DFT results

GAM gives a (110) slab of tetragonal MgGa2 (space group I4/mmm) (d_slab = 8.6 Å) an electronic density of states near the Fermi level (within about 0.2 eV) of 0.460 states/eV per atom.
HSE predicts that Se incorporated on the F sublattice (2-fold site) in a sheet of PtOF2 (1 in every 16 substituted) has a ΔE_sub of 2.03 eV.
r2SCAN+rVV10 gives a neutral Ga vacancy in Ti3GaN2 (space group P63/mmc) (48-atom cell, from the pure elements) a formation energy E_f of 3.09 eV.
GGA-PBEsol gives a (11-20) slab of hexagonal La2AgSi3 (space group P-6m2) (d_slab = 6.3 Å) a calculated band gap of 0.00 eV.
r²SCAN gives a neutral Y-on-Bi antisite in Y4BiAs2Se (space group P2/m) (32-atom cell, from the pure elements) a formation energy E_f of 6.42 eV.
r²SCAN predicts that a neutral At interstitial in RaCoO6At (space group P312) (27-atom cell, from the pure elements) has a formation energy E_f of 3.71 eV.
GGA-PBEsol gives a neutral Pd-on-In antisite defect in rhombohedral Ba2Pd3In (space group R-3m) (24 atoms per supercell) an electronic density of states near the Fermi level (within about 0.4 eV) of 0.410 states/eV per atom.
r2SCAN+D3(BJ) gives a neutral Y vacancy in rhombohedral Y2CI2 (space group R-3m) (35 atoms per supercell) a mean outward displacement of first-shell atoms from the defect site of 0.271 Å and a greatest distance moved by any host atom of 0.271 Å.